According to PET-MAD-S 1.6+D3(BJ) (machine-learned potential), In2SeS in P6_3mc has an elastic stiffness constant C44 of 9.60 GPa and a VRH Poisson's ratio of 0.279.

At the SevenNet-l3i5 (machine-learned potential) level, Cr4MnFeB4 in P4/m shows an elastic stiffness constant C44 of 207.2 GPa.

According to SevenNet-0 (machine-learned potential), Hf6TaC7 in R-3m has an elastic stiffness constant C44 of 180.0 GPa, a VRH Poisson's ratio of 0.265, a longitudinal sound velocity vl (polycrystalline) of 5.960 km s⁻¹, a transverse sound velocity vt of the polycrystalline aggregate of 3.372 km s⁻¹ and a θD^el of 482.9 K.

According to GFN1-xTB (tight binding), Sn2GeSi in P-4m2 has an elastic stiffness constant C44 of 19.24 GPa, a VRH Poisson's ratio of 0.388, an empirically estimated Vickers hardness of 2.393 GPa, a longitudinal sound velocity vl (polycrystalline) of 4.157 km s⁻¹, a transverse sound velocity vt of the polycrystalline aggregate of 1.776 km s⁻¹ and a θD^el of 196.9 K.

According to MACE-MPA-0 (machine-learned potential), BiRuO3 in R3c has an elastic stiffness constant C44 of 48.19 GPa, a VRH Poisson's ratio of 0.366, a longitudinal sound velocity vl (polycrystalline) of 4.297 km s⁻¹, a transverse sound velocity vt of the polycrystalline aggregate of 1.977 km s⁻¹ and a θD^el of 283.6 K.

According to PET-MAD-S 1.6 (machine-learned potential), W2GeSi in P-6m2 has an elastic stiffness constant C44 of 217.8 GPa, a VRH Poisson's ratio of 0.232, a longitudinal sound velocity vl (polycrystalline) of 5.680 km s⁻¹, a transverse sound velocity vt of the polycrystalline aggregate of 3.357 km s⁻¹ and a θD^el of 445.1 K.

According to SevenNet-0 (machine-learned potential), SrAgSCl in P4/nmm has an elastic stiffness constant C44 of 4.05 GPa, a VRH Poisson's ratio of 0.403, a longitudinal sound velocity vl (polycrystalline) of 3.260 km s⁻¹, a transverse sound velocity vt of the polycrystalline aggregate of 1.313 km s⁻¹ and a θD^el of 154.5 K.

According to SevenNet-l3i5 (machine-learned potential), CaSnHf2O6 in P4/mmm has an elastic stiffness constant C44 of 58.88 GPa, a VRH Poisson's ratio of 0.291, a longitudinal sound velocity vl (polycrystalline) of 6.151 km s⁻¹, a transverse sound velocity vt of the polycrystalline aggregate of 3.340 km s⁻¹ and a θD^el of 460.1 K.